## Mg2GeSiN4 (Pmn21, orthorhombic), neutral Ge vacancy (V_Ge), Ge-rich
r2SCAN results
remark: ends as N on Ge's site beside a vacancy of N
E_form: 8.28 eV

## Ca2MnSbO6 (P21/m, monoclinic), neutral O vacancy (V_O), site 2e at 0.92 0.25 0.97, O-rich
r2SCAN+U results
E_form: 3.13 eV

## Hg5Se4S (R3m), neutral S vacancy, S-rich
r2SCAN+rVV10 results
remark: ends as Hg on S's site beside a vacancy of Hg
E_form: 1.24 eV

## K2NaAlP2 (Ibam, orthorhombic), neutral Al vacancy (V_Al), Al-rich
r2SCAN+rVV10 results
E_form: 4.71 eV

## Ba2TaN3 (C2/c, monoclinic), neutral N vacancy (V_N), site 8f at 0.19 0.34 0.37, N-rich
r2SCAN results
E_form: 3.74 eV

## SrCo2Ge2 (I4/mmm, tetragonal), neutral Sr vacancy (V_Sr), Sr-rich
r2SCAN results
E_form: 3.69 eV

## URuB4 (Cmmm), neutral U vacancy, U-rich
r2SCAN results
E_form: 4.20 eV

## AuPS4 (P-1, triclinic), neutral P vacancy (V_P), P-rich
r2SCAN+rVV10 results
remark: ends as S on P's site beside a vacancy of S
E_form: 2.95 eV

## Y2CoIn8 (P4/mmm, tetragonal), neutral Co vacancy (V_Co), Co-rich
r2SCAN results
E_form: 0.26 eV

## orthorhombic Ba2SiO4 (Pnma, orthorhombic), neutral O vacancy (V_O), site 4c at 0.49 0.25 0.58, O-rich
r2SCAN results
E_form: 6.07 eV

## La6Cu2C (P21/c, monoclinic), neutral Cu vacancy (V_Cu), Cu-rich
r2SCAN results
E_form: 0.62 eV

## ZrTi2N (Cmmm, orthorhombic), neutral Ti vacancy (V_Ti), Ti-rich
r2SCAN results
E_form: 3.90 eV

## Ti5C4N (Immm, orthorhombic), neutral Ti vacancy (V_Ti), site 4i at 0 0 0.4, Ti-rich
r2SCAN results
E_form: 7.05 eV

## 1:2 ordered perovskite Ba3MgNb2O9, neutral Nb vacancy (V_Nb), Nb-rich
r2SCAN results
E_form: 14.42 eV

## NiPS3 (R-3, rhombohedral), neutral S vacancy (V_S), S-rich
r2SCAN+rVV10 results
E_form: 1.45 eV

## ZrCuSi (Pnma, orthorhombic), neutral Zr vacancy (V_Zr), Zr-rich
r2SCAN results
E_form: 3.72 eV